DFT results

Within scalar-relativistic r²SCAN, the isolated neutral He–Ni diatomic system (different orbitals for different spins, lowest state found) is found to have a net number of unpaired electrons at 2.4 Å of 2, a net number of unpaired electrons at 2.6 Å of 2 and a net number of unpaired electrons at 2.8 Å of 2.

the gas-phase electron-impact dissociative ionization e + PO2H → P(O)H⁺ + O + 2e was studied in CCSD(T)//ωB97X-D3(BJ) (remark: not checked against measurements), where its thermodynamic energy threshold E_thr at 0 K equals 16.10 eV.

one Cl atom on free-standing monolayer h-BN with a divacancy was studied in HSE06-D3(BJ) on r²SCAN+rVV10 geometries (remark: r2SCAN+rVV10 missed the one such barrier measured; bonds of the sheet break open; only between two bound sites, not for getting free; leaving the opening costs more; partly strain, at r2SCAN+rVV10's lattice constant), where its sheet-crossing barrier Eb referenced to the landing site equals 0.74 eV.

the cyclo-CH(CH2CH3)CH2CH2CH2CH2 adsorption structure on Ru(10-11) was studied in rev-vdW-DF2, where its adsorption-induced change in zero-point energy equals -0.09 eV, its total net Bader charge summed over the adsorbate atoms equals 0.01 e, its adsorption-induced work function shift Δφ for a surface area of 0.93 nm² per adsorbate equals -0.93 eV and its ω_max of the adsorbate (harmonic) equals 3024 cm-1.

The reaction SiH4(g) + H* → SiH3* + H2(g) (exchange with a surface group; the molecule's Si atom gives one of its own H atoms to the leaving group, and takes the surface's) at a surface Si atom on strained Si(001)-2x1:H (−1.5% in-plane, negative for compression) (2.29 nm² supercell) was studied in transition-state theory on ωB97M-V//r²SCAN+rVV10 (remark: not checked against measurements), where its log10 of the gas-surface reaction rate in s⁻¹ per free site at a reactant gas pressure of 1 Torr and 400 °C equals -11.9, its log10 of the gas-surface reaction rate in s⁻¹ per free site at a reactant gas pressure of 1 Torr and 600 °C equals -7.8, its log10 of the gas-surface reaction rate in s⁻¹ per free site at a reactant gas pressure of 1 Torr and 800 °C equals -5.2, its log10 of the gas-surface reaction rate in s⁻¹ per free site at a reactant gas pressure of 1 Torr and 1000 °C equals -3.4 and its log10(k/s⁻¹) from the adsorbed state at 400 °C equals -4.7.

An inhibitor layer of dichlorodimethylsilane (bound by SiMe2Cl2 + H* → SiC2H6Cl* + HCl) on a-Al2O3 (7.2 OH/nm²) (supercell area 1.11 nm², surface density 0.9 molecules per nm²) was studied in r²SCAN+rVV10 (remark: one patch of a glass that a learned potential made; the slab has a lower form), where its highest occupied Kohn-Sham eigenvalue of the slab, measured from the vacuum level equals -6.96 eV and its lowest unoccupied level of the slab relative to vacuum equals -2.33 eV.

Within B2GP-PLYP-D3(BJ)//ωB97X-D3(BJ), gaseous GaMe2(NEt2) (name: (diethylamido)dimethylgallium) (remark: not checked against measurements; the ion is at best metastable) is found to have an electron affinity (adiabatic) of -0.27 eV and a vertical electron detachment energy of the anion of 0.53 eV.

the breaking of the silicon-silicon bond in Si(SiH3)(OH)F-SiH3 (a molecular model of silicon) by liquid water (3 additional explicit water molecules, pure water, associative mechanism) was studied in ωB97M-V/SMD//B3LYP-D4 (remark: this method missed its lab check), where its ΔE_elec of the reactant complex vs. separated reactants equals -34.2 kJ/mol, its E_elec rel. to isolated reactants (TS1, Si-O formation, 2 × H transfer) equals 14.3 kJ/mol, its electronic energy of the adduct intermediate relative to the separated reactants equals 4.0 kJ/mol, its electronic energy of the second transition state relative to the separated reactants (Si-Si breaks and 3 H transfers) equals 36.5 kJ/mol and its product complex (PC) electronic energy relative to infinitely separated reactants equals -142.9 kJ/mol.

Within PBE0-D3(BJ)//ωB97X-D3(BJ), the La⁻ + OH channel in DEA to La(OH) in the gas phase (remark: not checked against measurements; an atom's spin-orbit lowering may be too small) is found to have a thermodynamic energy threshold E_thr at 0 K of 4.80 eV.

The step along [011] on the (100) surface of Ir (space group Fm-3m) (unreconstructed, one layer high, from the vicinal (11 -1 1) surface with terraces 14.9 Å wide) was studied in PBEsol (remark: the same calculation in r2SCAN+rVV10 missed its lab check; not converged with the slab's thickness or the k-mesh), where its formation energy per step-edge period equals 214 meV and its step energy per unit length equals 79.0 meV/Å.

CF3C2H4SH adsorbed on a-SiO2 (4.1 OH/nm²) (surface cell area 1.45 nm²) was studied in transition-state theory on HSE06-D3(BJ)//r²SCAN+rVV10 (remark: not checked against measurements; one patch of a glass that a learned potential made; the slab has a lower form), where its activation energy of non-dissociative desorption at 250 °C (Arrhenius) equals 0.65 eV, its log10(k_des/s⁻¹) for molecular desorption at 150 °C equals 9.6, its log10(k_des/s⁻¹) for molecular desorption at 250 °C equals 11.1, its log10(k_des/s⁻¹) for molecular desorption at 350 °C equals 12.1 and its log10(k_des/s⁻¹) for molecular desorption at 450 °C equals 12.8.

Within r²SCAN+rVV10 with PBEsol's Born charges and ε∞, rutile TiO2 with 1 Sc for Ti and 1 interstitial Li in 8 formula units (lowest arrangement found, stress-free, space group P1, the ideal rutile cell's axes a ≤ b, single domain at 0 K and fixed strain) (remark: this method missed its lab check; functionals disagree on whether it's polar; the cell is polar, so this may be a frozen ferroelectric's response; undoped rutile TiO2 comes out much too soft) is found to have an average static permittivity ⟨εs⟩ of 155, a zero-frequency relative permittivity along a of 140, a static permittivity in the b direction of 184 and a c-axis static dielectric constant of 140.